First-principles data

LaTiNO2 [I2_12_12_1, #24] by HSE06 → calculated minimum direct energy gap 2.296 eV